Computed values

## amorphous HfO2 on amorphous SiO2, Si atom (bonded to 3 O at 1.63 to 1.71 Å and 1 Ti at 2.67 Å; bonded to the added Ti; 1.3 Å into the amorphous SiO2 from the interface) at Ti on Hf's site (charge -3; spin moment 1 μB; at the interface) in a stack
PBEsol ΔSCF on HSE06 geometries results
remark: atoms' shifts narrowly missed their lab check; one small model of the interface; includes a wider rearrangement of the stack; atoms move off their sites; the frozen core made Si's shifts 12% too large in test molecules
Si 2p ΔBE, initial-state part (with defect minus without, same atom): -1.20 eV
final-state component of the Si 2p CLS vs. the same atom in the defect-free cell: -0.45 eV

## Si4O5N2/Si(001) stack, Si atom (bonded to 4 Si at 2.34 to 2.58 Å; 0.7 Å from the defect's centre; 4.5 Å into the Si from the interface) at a Si vacancy (charge -1; spin moment 1 μB; 5.1 Å into the Si from the interface) in a stack
PBEsol ΔSCF on HSE06 geometries results
remark: atoms' shifts narrowly missed their lab check; one small model of the interface; atoms move off their sites; the defect has rebonded away from its first site; the frozen core made Si's shifts 12% too large in test molecules
Si 2p ΔBE, initial-state part (with defect minus without, same atom): 0.37 eV